{"compound": "IGZO", "space_group": "No. 10", "system": "(Mg_{Zn}–V_{O}) defect complex, cation-ordered cell, O site with 3 In + 1 Zn neighbours and average bond length 2.12 Å, M = 0 μB at charge +2, M = 1 μB at charge +1", "method": "HSE06 + one-dimensional multiphonon theory", "remark": "one charge is never the lowest (negative U); the pair isn't bound at some charges; from an extrapolated curve; near or past the s-wave limit, so it only shows fast capture; such values missed their lab check badly, and real capture can be far faster", "direct nonradiative multiphonon electron capture cross section at T = 300 K, initial charge state +2 [cm²]": 5.7e-13, "direct nonradiative multiphonon electron capture cross section at T = 150 K, initial charge state +2 [cm²]": 3.4e-13, "direct nonradiative multiphonon electron capture cross section at T = 450 K, initial charge state +2 [cm²]": 6.4e-13, "electron trapping coefficient at 300 K via direct multiphonon emission, trap charge state +2 prior to capture [cm³/s]": 1.3e-05, "thermal activation energy of σn near 300 K, electron capture at q = +2 [eV]": 0.01}
{"compound": "(101) face of alpha-cristobalite SiO2 carrying 4.9 hydroxyls per square nanometre as single silanols", "system": "O atom (in C6H19BHfN3O2; bonded to B and Hf; accepting an H bond from O) of the adsorbed product of the step B-O-H* + Hf(NMe2)4 → B-O-Hf(NMe2)3* + HNMe2 (earlier: BCl3 binds at O-H and loses Cl as HCl, then H2O replaces the grafted group's Cl with OH, releasing HCl (twice)), areal coverage of 0.61 per square nanometer", "method": "PBEsol ΔSCF on r2SCAN+rVV10 geometries", "remark": "its lab check passed, but had no case like this; the product may have lower forms", "O 1s core-electron binding energy (CEBE) from the adsorbate-free substrate's vacuum level on a scale anchored to one measured line [eV]": 536.88, "oxygen 1s core-electron binding energy shift (ΔCEBE) from the same level in the substrate [eV]": -1.06}
{"compound": "amorphous HfO2 film surface with an areal OH density of 6.7/nm²", "system": "reaction O-[C4H12NSi]* + HfI4 → O-HfI3* + [C4H12NSi]I at a full inhibitor layer of bis(dimethylamino)dimethylsilane (bound by SiMe2(NMe2)2 + H* → SiC4H12N* + C2H7N; 1.7 per nm²), 1.19 nm² slab cell, gas phase at 10 Pa", "method": "transition-state theory on optB88-vdW//r2SCAN+rVV10", "remark": "not checked against measurements; an unconfirmed saddle; one patch of a glass that a learned potential made; with estimated vibrations", "log10 of the net rate per site in s⁻¹ at 150 °C, ignoring competing reactions": -16.2, "log10 of the net rate per site in s⁻¹ at 250 °C, ignoring competing reactions": -13.6, "log10 of the net rate per site in s⁻¹ at 350 °C, ignoring competing reactions": -11.8}
{"compound": "cyclo[C(CH2CH3)CH2CH2CH2CH2] surface species on ruthenium (0001)", "method": "optB88-vdW//rev-vdW-DF2", "remark": "the same calculation in rev-vdW-DF2 missed its lab check; some starts fell apart, so it may be short-lived", "E_form using CH4 gas and H2 gas as references [eV]": 4.49}